Computed values

an O vacancy holding one H in amorphous In-Ga oxide (In:Ga = 1:1), charge -1, with H bonded to In at 1.74 Å, and 2.60 Å from the nearest O / r2SCAN meta-GGA (remark: a learned potential made the glass; this method's wavenumbers just missed their lab check) / highest harmonic wavenumber of H 1690 cm-1 / Bader charge of H -0.39 e
O vacancy capturing one H in amorphous Ga-Zn-O (Ga:Zn = 2:1), charge: -1, H–Ga bonds: 1.65 Å and 1.79 Å, nearest O to H: 2.54 Å / r2SCAN meta-GGA (remark: a learned potential made the glass; this method's wavenumbers just missed their lab check) / highest harmonic wavenumber of H 1583 cm-1 / Bader charge of H -0.49 e
O vacancy filled by one H in amorphous In-Ga-Zn oxide, In:Ga:Zn atomic ratio 4:1:1, q = -1, d(H–In) = 2.01, 2.02, 2.41 Å, shortest d(H–O) = 2.80 Å / r2SCAN meta-GGA (remark: a learned potential made the glass; this method's wavenumbers just missed their lab check) / highest harmonic wavenumber of H 1204 cm-1 / Bader charge of H -0.51 e
O vacancy capturing one H in amorphous In-Ga-O (In:Ga = 3:1), q = +1, d(H–In) = 1.88, 2.16, 2.44 Å, shortest d(H–O) = 2.55 Å / r2SCAN meta-GGA (remark: a learned potential made the glass; this method's wavenumbers just missed their lab check) / highest harmonic wavenumber of H 1300 cm-1 / Bader charge of H -0.48 e
H interstitial in an amorphous In-Zn mixed oxide (In:Zn = 1:1 by moles of metal), charge: -1, H–Zn bonds: 1.65 Å and 1.81 Å, nearest O to H: 2.47 Å / r2SCAN meta-GGA (remark: a learned potential made the glass; this method's wavenumbers just missed their lab check) / highest harmonic wavenumber of H 1605 cm-1 / Bader charge of H -0.46 e
O vacancy capturing one H in amorphous Ga-Zn-O (Ga:Zn = 5:1), charge: -1, H–Ga bonds: 1.62 Å and 1.79 Å, nearest O to H: 2.54 Å / r2SCAN meta-GGA (remark: a learned potential made the glass; this method's wavenumbers just missed their lab check) / highest harmonic wavenumber of H 1737 cm-1 / Bader charge of H -0.45 e
an O vacancy holding one H in amorphous In-Ga-Zn oxide (In:Ga:Zn = 1:4:1), charge -1, with H bonded to Ga at 1.62 Å, Ga at 2.15 Å, and 2.58 Å from the nearest O / r2SCAN meta-GGA (remark: a learned potential made the glass; this method's wavenumbers just missed their lab check) / highest harmonic wavenumber of H 1623 cm-1 / Bader charge of H -0.48 e
interstitial H in amorphous InGaZnO4 (cooled at 3 K/ps), charge -1, with H bonded to In at 1.70 Å, and 2.77 Å from the nearest O / r2SCAN meta-GGA (remark: a learned potential made the glass; this method's wavenumbers just missed their lab check) / highest harmonic wavenumber of H 1843 cm-1 / Bader charge of H -0.32 e
interstitial H in amorphous In-Ga-Zn oxide (In:Ga:Zn = 2:3:1), charge -1, with H bonded to In at 1.86 Å, In at 1.96 Å, and 2.39 Å from the nearest O / r2SCAN meta-GGA (remark: a learned potential made the glass; this method's wavenumbers just missed their lab check) / highest harmonic wavenumber of H 1582 cm-1 / Bader charge of H -0.46 e
H interstitial in an amorphous In-Zn mixed oxide (In:Zn = 2:1 by moles of metal), charge: -1, H–In bonds: 1.91 Å and 2.09 Å, nearest O to H: 2.55 Å / r2SCAN meta-GGA (remark: a learned potential made the glass; this method's wavenumbers just missed their lab check) / highest harmonic wavenumber of H 1206 cm-1 / Bader charge of H -0.45 e
O vacancy filled by one H in amorphous In-Ga-Zn oxide, In:Ga:Zn atomic ratio 3:1:1, total charge +1, r(H–Zn) = 1.86 Å, r(H–In) = 1.97 Å, r(H···O) = 2.81 Å to the nearest O / r2SCAN meta-GGA (remark: a learned potential made the glass; this method's wavenumbers just missed their lab check) / highest harmonic wavenumber of H 1110 cm-1 / Bader charge of H -0.46 e
an O vacancy holding one H in amorphous In-Sn-Zn oxide (In:Sn:Zn = 3:1:2), charge -1, with H bonded to Zn at 1.65 Å, In at 1.97 Å, and 2.33 Å from the nearest O / r2SCAN meta-GGA (remark: a learned potential made the glass; this method's wavenumbers just missed their lab check) / highest harmonic wavenumber of H 1602 cm-1 / Bader charge of H -0.47 e
hydrogen interstitial (H_i) in a-In-Ga-Zn-O with In:Ga:Zn = 10:1:1, charge -1, with H bonded to Zn at 1.85 Å, Ga at 1.97 Å, In at 2.08 Å, and 2.44 Å from the nearest O / r2SCAN meta-GGA (remark: a learned potential made the glass; this method's wavenumbers just missed their lab check) / highest harmonic wavenumber of H 1122 cm-1 / Bader charge of H -0.51 e
interstitial H in amorphous In-Zn oxide (In:Zn = 1:5), charge -1, with H bonded to Zn at 1.62 Å, In at 2.07 Å, and 2.56 Å from the nearest O / r2SCAN meta-GGA (remark: a learned potential made the glass; this method's wavenumbers just missed their lab check) / highest harmonic wavenumber of H 1502 cm-1 / Bader charge of H -0.42 e
an O vacancy holding one H in amorphous In-Ga oxide (In:Ga = 1:5), charge +1, with H bonded to Ga at 1.67 Å, Ga at 1.75 Å, and 2.66 Å from the nearest O / r2SCAN meta-GGA (remark: a learned potential made the glass; this method's wavenumbers just missed their lab check) / highest harmonic wavenumber of H 1662 cm-1 / Bader charge of H -0.45 e
O vacancy capturing one H in amorphous In-Ga-O (In:Ga = 1:2), charge: -1, H–Ga bonds: 1.59 Å and 2.00 Å, nearest O to H: 2.52 Å / r2SCAN meta-GGA (remark: a learned potential made the glass; this method's wavenumbers just missed their lab check) / highest harmonic wavenumber of H 1815 cm-1 / Bader charge of H -0.46 e
an O vacancy holding one H in amorphous In-Zn oxide (In:Zn = 1:3), charge -1, with H bonded to Zn at 1.64 Å, Zn at 1.68 Å, Zn at 2.14 Å, and 2.50 Å from the nearest O / r2SCAN meta-GGA (remark: a learned potential made the glass; this method's wavenumbers just missed their lab check) / highest harmonic wavenumber of H 1627 cm-1 / Bader charge of H -0.45 e
hydrogen interstitial (H_i) in a-In-Ga-Zn-O with In:Ga:Zn = 1:2:1, net charge -1, bond lengths: H-Ga 1.70 Å, H-In 2.15/2.21 Å, closest H-O contact: 2.41 Å / r2SCAN meta-GGA (remark: a learned potential made the glass; this method's wavenumbers just missed their lab check) / highest harmonic wavenumber of H 1445 cm-1 / Bader charge of H -0.51 e
hydrogen interstitial (H_i) in a-In-Ga-Zn-O with In:Ga:Zn = 2:1:1, total charge -1, r(H–Ga) = 1.54 Å, r(H–In) = 2.32 Å, r(H···O) = 2.41 Å to the nearest O / r2SCAN meta-GGA (remark: a learned potential made the glass; this method's wavenumbers just missed their lab check) / highest harmonic wavenumber of H 2017 cm-1 / Bader charge of H -0.38 e
hydrogen interstitial (H_i) in a-In-Ga-Zn-O with In:Ga:Zn = 4:2:3, charge state -1, H–In bonds 1.82 and 2.03 Å, H–Ga bond 2.15 Å, shortest H–O distance 2.24 Å / r2SCAN meta-GGA (remark: a learned potential made the glass; this method's wavenumbers just missed their lab check) / highest harmonic wavenumber of H 1541 cm-1 / Bader charge of H -0.47 e
an O vacancy holding one H in amorphous Ga-Zn oxide (Ga:Zn = 1:2), charge -1, with H bonded to Zn at 1.63 Å, Zn at 1.90 Å, and 2.60 Å from the nearest O / r2SCAN meta-GGA (remark: a learned potential made the glass; this method's wavenumbers just missed their lab check) / highest harmonic wavenumber of H 1552 cm-1 / Bader charge of H -0.47 e
O vacancy filled by one H in amorphous In-Ga-Zn oxide, In:Ga:Zn atomic ratio 3:2:1, charge +1, with H bonded to Ga at 1.66 Å, Zn at 1.96 Å, In at 2.43 Å, and 2.54 Å from the nearest O / r2SCAN meta-GGA (remark: a learned potential made the glass; this method's wavenumbers just missed their lab check) / highest harmonic wavenumber of H 1511 cm-1 / Bader charge of H -0.49 e
an O vacancy holding one H in amorphous In-Ga-Zn oxide (In:Ga:Zn = 2:1:2), charge -1, with H bonded to Zn at 1.61 Å, Ga at 1.84 Å, and 2.48 Å from the nearest O / r2SCAN meta-GGA (remark: a learned potential made the glass; this method's wavenumbers just missed their lab check) / highest harmonic wavenumber of H 1641 cm-1 / Bader charge of H -0.46 e
O vacancy filled by one H in amorphous In-Ga-Zn oxide, In:Ga:Zn atomic ratio 5:1:6, charge: +1, H–In bonds: 1.73 Å and 2.20 Å, nearest O to H: 2.39 Å / r2SCAN meta-GGA (remark: a learned potential made the glass; this method's wavenumbers just missed their lab check) / highest harmonic wavenumber of H 1774 cm-1 / Bader charge of H -0.39 e